Simulation summary

When an O atom (neighbours Ga at 1.80 Å (which has 4 O), Zn at 1.98 Å (4 O), In at 2.06 Å (3 O); 1.76 Å from the defect) at an O vacancy (charge +1; the missing O was bonded to 3 In and 1 Ga; nearest metals Ga at 2.2 Å, In at 2.3 Å, In at 2.4 Å, In at 2.8 Å and In at 3.0 Å) in amorphous InGaZnO4 of low density (5.53 g/cm³) is calculated with HSE06 on r²SCAN geometries (remark: a learned potential made the glass; this form is never the stable one in HSE06), the net s spin on the atom (in its PAW sphere) is 0.004 electrons and the net p spin on the atom (in its PAW sphere) is 0.062 electrons.

When the reaction [C4H9O3P]H* + HfI4 → [C4H9O3P]HfI3* + HI at a full inhibitor layer of butylphosphonic acid (bound by BuPO3H2 + OH* → PC4H10O3* + H2O; 3.4 per nm²) on OH-terminated amorphous SiO2 (4.1 OH nm⁻²) (simulation cell cross-section 1.45 nm²) is calculated with rev-vdW-DF2//r²SCAN+rVV10 (remark: not checked against measurements; one patch of a glass that a learned potential made; the slab has a lower form), the transition-state energy (relative to the separated reactants) is -1.08 eV and the activation barrier (from the adsorbed state) is 0.14 eV.

When a surface F atom (bonded to Hf; 0.5 Å below the adsorbate-free surface's top heavy atom) beside intact adsorbed iPrOH on fluorinated monoclinic HfO2(-111), with 18.3 F per nm² (coverage 0.76 per nm²) is calculated with r²SCAN ΔSCF on r²SCAN+rVV10 geometries (remark: its lab check passed, but had no case like this; the surface is metastable, as it has a lower form; a bond of the surface opens), the core-level F 1s binding energy (from the vacuum level of the adsorbate-free surface, calibrated to one measured line) is 691.16 eV.

When the gas-phase dissociative ionization e⁻ + W(CO)5(OH2) → W(CO)5⁺ + H2O + 2 e⁻ is calculated with PBE0-D3(BJ)//ωB97X-D3(BJ) (remark: not checked against measurements), the thermochemical threshold energy at 0 K is 9.24 eV.

We ran HSE06-D3(BJ)//r²SCAN+rVV10 with a ωB97M-V cluster correction on the reaction BH3(g) → BH2* + H* (dissociative adsorption) at two bonded surface atoms (bare Si and bare Si) on H-covered Si(110) surface, apart from the reacting sites (periodic surface cell, 1.25 nm²) (remark: r2SCAN+rVV10 missed its lab check on barriers; a higher saddle may lie on the way; the saddle covers only a later part of the step) and found that its activation barrier (from the start of the path) is -0.01 eV, its transition-state energy (relative to the separated reactants) is -1.75 eV and its reverse barrier is 0.37 eV.

We ran r²SCAN+rVV10 on polar orthorhombic (Pca21) Hf0.5Zr0.5O2 with Al on 12.5% of the cation sites and W on 6.25% of the cation sites (fully relaxed, single Hf13Zr13Al4W2O64 SQS) and found that its mean Born effective charge of Al is 3.46 e, its mean Born effective charge of Hf is 5.23 e, its mean Born effective charge of Zr is 5.30 e, its mean Born effective charge of W is 6.65 e and its mean Born effective charge of O is -2.56 e.

We ran r²SCAN on r²SCAN+rVV10 geometries on a C atom (bonded to H and 2 N; C-N 1.32 to 1.33 Å) of intact adsorbed 1,2,4-triazole on Ru(0001), with a quarter layer of O in hcp hollows (2×2) (coverage 0.99 per nm²) and found that its Bader charge of C (ground state) is 1.14 e, its Bader charge of C (with the core hole, counting its charge) is -0.24 e and its adsorbate's gain of Bader electrons with the core hole (which overstates the charge transfer) is 0.69.

When Fe on Sb's site in rhombohedral Sb2Te3 (space group R-3m) (with the pure elements as reservoirs) is calculated with r²SCAN+rVV10 with HSE06 band edges (remark: an unsure finite-size correction; not checked against measurements), the formation energy with Fermi level in mid gap is 0.45 eV and the most stable charge with Fermi level in mid gap is -1 e.

When the reaction CH3OH* + Br* → CH3O* + HBr* on the Mo(321) surface is calculated with rev-vdW-DF2 (remark: this method missed its lab check), the activation barrier from the separately adsorbed reactants is 1.18 eV.

We ran ωB97M-V//ωB97X-D3(BJ) on the gas-phase dissociation Ru(allyl)Br → Ru(allyl) + Br (remark: not checked against measurements) and found that its bond dissociation energy at 0 K is 3.49 eV.